Simulation summary

formula, symmetry, system, functional, remark, result
Hf(NEtMe)4 adsorbed on bare Al(111), -, "coverage 0.69 per nm², intact", vdW-DF2, -, "min. d(N–Al), adsorbate N to surface Al 2.00 Å"
missing Si atom near the interface of SiO₂ with Si(001) (model 3), -, "2.1 Å into the Si from interface 1, at a site bonded to 4 Si", HSE06 hybrid DFT, one site in one model; the defect moves or rebonds away from this site; its rebonding leaves an atom further out short of a bond, "total spin magnetization in charge state -2 0.00 μ_B; d(Si–Si), shortest across the vacancy in the -2 charge state 2.41 Å"
H-terminated Si₀.₅Ge₀.₅(100)-(2×1) (one H per dimer atom), -, "C atom (in C6H18N3Ti; bonded to 3 H and N; one of 6 alike) of the adsorbed product of the step Si-H* + Ti(NMe2)4 → Si-Ti(NMe2)3* + HNMe2, adsorbate coverage of 0.82 per nm²", r2SCAN on r2SCAN+rVV10 geometries, one random arrangement of the alloy; the product may have lower forms, "ground-state Bader charge of C 0.35 e; net Bader charge of the core-ionized carbon atom, core-hole charge included -0.77 e; screening electrons gained by the adsorbate with the core hole (Bader count, which overstates charge transfer) 0.15; CLS_max − CLS_min for C 1s over like atoms (initial state) 0.14 eV"
Mo, "Im-3m, No. 229", "substitutional-interstitial Ru-C pair (Ru on the Mo site), supercell, N_sites = 108", r2SCAN meta-GGA, "not checked against measurements; only an order of magnitude, with no vibrational entropy", log10 of the equilibrium association constant K = [XY]/([X][Y]) in dilute solution at 100 °C (pair and free-solute concentrations per host atom) 6.8; log10 of the equilibrium association constant K = [XY]/([X][Y]) in dilute solution at 400 °C (pair and free-solute concentrations per host atom) 3.9
bare HfO₂(-111) slab of the monoclinic polymorph, -, "reaction TiCl3* → TiCl2* + Cl* (further dissociation; following TiCl4 → TiCl3* + Cl*; the grafted Ti is bonded to two O of the surface), A = 1.31 nm² per surface cell", r2SCAN+rVV10, -, "qB(reacting O, TS) -1.35 e; qB(reacting Ti, TS) 2.15 e; qB(reacting Cl, TS) -0.70 e"
"freestanding ZrO₂ membrane with (100) faces and 6 cation layers, derived from the polar oIII polymorph (Pca2_1)", -, "polar axis [001], bare (1×2) slab, 2 Lu on Zr sites and 1 oxygen vacancy per 51 Å², dopants in the 2nd cation layer", PBEsol on r2SCAN+rVV10 geometries, the same calculation in r2SCAN+rVV10 missed its lab check; the doped film is only metastable; the doped film is only metastable with the dopants in the middle; includes a rearrangement of a face with the dopants in the middle, "Lu segregation energy relative to the film centre, negative when favourable -0.092 eV per Lu"
Ag, Fm-3m, "in tension along [111], other stresses relaxed", r2SCAN meta-GGA, -, strain energy at 1% tensile strain 0.6 meV/atom; strain energy at 2.5% tensile strain 3.6 meV/atom; strain energy at 5% tensile strain 14.3 meV/atom; strain energy at 7.5% tensile strain 31.1 meV/atom
"missing In atom near the Al₂O₃/InP(001) interface, In-terminated on the InP side", -, "1.2 Å into the InP from interface 1, the upper cation-terminated (001) face of InP against Al2O3, at a site bonded to 2 O + 2 P, Fermi level at the VBM of InP, against tetragonal In", HISS, one site in one model; a hybrid's energy for a metal is a doubtful reference; not checked against measurements, formation energy (q = -1) 4.00 eV; formation energy (q = -2) 5.78 eV; formation energy (q = -3) 7.70 eV
an extra Re atom in amorphous Ta50C25N25, -, "relaxed from the largest voids, mean over sites", PBEsol on r2SCAN geometries, not checked against measurements; a learned potential made the glass; the glass settled further at some sites, incorporation energy with respect to bulk Re 0.39 eV
rhombohedral BaTiO₃, -, "sodium replacing barium, using elemental reference phases for the atomic chemical potentials", rev-vdW-DF2 with HSE06 band edges, not checked against measurements, "defect formation enthalpy with the Fermi energy at midgap 3.84 eV; energetically most favorable charge state, Fermi level halfway between VBM and CBM -1 e"
amorphous Ga-Zn-O with Ga:Zn = 5:1, -, "Zn atom (bonded to 4 O; 2.91 Å from the defect) at interstitial H (charge -1; as a hydroxyl; nearest metals Zn at 2.5 Å, Ga at 2.5 Å, Ga at 2.6 Å, Ga at 2.6 Å and Ga at 2.8 Å)", r2SCAN meta-GGA, such values missed their lab check; a learned potential made the glass; metals trap two of the electrons, zinc-67 quadrupolar coupling C_Q -46.9 MHz; electric field gradient asymmetry parameter 0.48
"AlN(10-10), with one F on each top Al and one H on each top N", -, "O atom (bonded to Mo; one of 2 alike) of intact adsorbed MoO2Cl2, adsorbate coverage of 1.08 per nm²", r2SCAN+rVV10, -, bond length d(O-Mo) 1.67 Å; z coordinate relative to the highest non-hydrogen atom of the slab without adsorbate 3.0 Å
"amorphous mixed oxide of indium, gallium and zinc in the atomic proportions 2:1:3", -, "O atom (bonded to 1 In and 2 Zn; 2.72 Å from the defect) at an O vacancy (charge +2; the missing O was bonded to 2 Ga and 2 Zn; nearest metals Ga at 1.9 Å, Zn at 2.4 Å, Ga at 2.4 Å, Zn at 2.5 Å and Zn at 3.6 Å)", r2SCAN meta-GGA, such values missed their lab check; a learned potential made the glass; includes a lasting rearrangement of the glass, NQCC C_Q for ¹⁷O 4.52 MHz; electric field gradient asymmetry parameter 0.43
wurtzite GaN, "P6₃mc, No. 186", "manganese–lithium complex (Mn_Ga–Liᵢ), charge 0, spin 5/2, about Cs symmetry, nucleus: Ga with 4 N at 1.91 to 1.97 Å, 3.04 Å from the atom with the most spin", DD-PBE0 on HSE06 geometries, the isotropic part lacks core polarization, A_iso(⁶⁹Ga) 8.93 MHz; axial hyperfine coupling constant b of ⁶⁹Ga (with A∥ = a + 2b) 0.74 MHz
"amorphous mixed oxide of indium, gallium and zinc in the atomic proportions 4:1:1", -, "O atom (bonded to 2 In, 1 Ga and 1 Zn at 1.91 to 2.21 Å), melt-quench model no. 5, without defects", r2SCAN with semicore states, such values missed their lab check; a learned potential made the glass, NQCC C_Q for ¹⁷O -0.84 MHz
"Ta/RuAl(110) (single adatom, bare surface)", -, -, rev-vdW-DF2, -, nearest-neighbour distance to Ru at the preferred adsorption site 2.31 Å; height above the topmost atom of the clean surface at the most stable adsorption site 1.75 Å; Bader charge at the preferred adsorption site 0.30 e; magnitude of the adatom's Hirshfeld magnetic moment (spin only) at the lowest-energy site 0.00 μ_B
oxygen vacancy near the a-La₂O₃/a-HfO₂ interface, -, "2.3 Å deep in amorphous La₂O₃ measured from interface 1, site bonded to 4 La atoms, Fermi level at its own VBM, O₂ molecules as reservoir", HSE06 hybrid DFT, one site in one model; includes a wider rearrangement of the stack; not checked against measurements, formation energy (q = +1) 2.16 eV
Q³ α-cristobalite SiO₂(101) surface (4.9 SiOH nm⁻²), -, "gain peak (mostly the antisymmetric C-H stretch of CH3 bonded to N) in the infrared difference spectrum (after less before, reacting groups only, field normal to the surface, 20 cm-1 line width) of the step O-SiMe3* + ZrCp(NMe2)3 → O-Zr(C5H5)(NMe2)2* + SiMe3(NMe2) (earlier: SiMe3(NMe2) binds at O-H and loses NMe2 as HNMe2), in-plane cell area of 1.6 nm²", r2SCAN+rVV10, such values missed their lab check in r2SCAN+rVV10; the product may have lower forms, band position (harmonic approximation) 2991 cm-1
reaction ZrI4* + Al* → ZrI3* + AlI* on Al-terminated D023-ZrAl3(110), -, -, r2SCAN+rVV10//rev-vdW-DF2, this method puts whole depositions too far uphill, reaction energy with each species adsorbed separately 0.49 eV
atomic S on the Si-terminated hexagonal MoSi2(10-11) surface, -, "1.4 × 10¹⁴ S atoms/cm², lowest-energy position", RPBE on rescaled rev-vdW-DF2 geometries, the same calculation in rev-vdW-DF2 missed its lab check on pure metals, energy of adsorption per S atom from H₂S gas with release of H₂ gas (negative for an exothermic process) -1.15 eV
unsupported (-111) nanosheet comprising 6 cationic layers of m-ZrO₂ (P21/c), -, "unpassivated, 44 Å² cell containing 1 Be_Zr and 1 oxygen vacancy, dopants in the second cation layer from the surface", PBEsol on r2SCAN+rVV10 geometries, the same calculation in r2SCAN+rVV10 missed its lab check; includes a lasting rearrangement of the host; includes a move of the O vacancy to the surface, "Be segregation energy from the middle of the slab, negative values favourable -0.663 eV per Be"
anatase TiO₂, -, "yttrium–hydrogen complex (Y_Ti–Hᵢ), charge +1, spin 1/2, about Cs symmetry, nucleus: O with 3 Ti at 1.92 to 2.00 Å, 2.67 Å from the atom with the most spin, mean of 2 alike", DD-PBE0 on HSE06 geometries, "a lower, rearranged state exists", isotropic hyperfine parameter a for ¹⁷O -9.21 MHz; anisotropic ¹⁷O hyperfine coupling constant b (A∥ = a + 2b) -7.22 MHz; Voronoi spin population of the atom 0.041 electrons
"amorphous mixed oxide of indium, gallium and zinc in the atomic proportions 1:3:2", -, "O atom (bonded to 2 In and 1 Ga; 2.67 Å from the defect) at an O vacancy (charge +2; the missing O was bonded to 2 In and 1 Ga; nearest metals In at 2.2 Å, Ga at 2.8 Å, In at 3.0 Å, Zn at 3.2 Å and Ga at 3.3 Å)", LAK on r2SCAN geometries, "such values missed their lab check; a learned potential made the glass; the sign means little, as η is near 1", NQCC C_Q for ¹⁷O -2.35 MHz
Ti–N bond-breaking reaction of Ti(OH)₃-NHTi(OH)₃ (a cluster representing an oxidized titanium nitride surface) with Cl⁻ in water, -, "3 additional explicit water molecules, 1 M etchant, pathway in which the metal first binds the incoming group", PBE0-D3(BJ)/SMD//B3LYP-D4, "this method missed its lab check; the metal has fewer neighbors than in many solids, so may react far more easily than its film; the metal may hold too few waters; ωB97M-V's barriers on metals are below measured ones; forms with a further bridge, which can be much lower, were left out", largest free energy barrier at 25 °C measured from the reactants or any preceding minimum 28.7 kJ/mol; common logarithm of the transition-state theory (TST) rate per bond per second in 1 molar etchant at 25 °C 7.8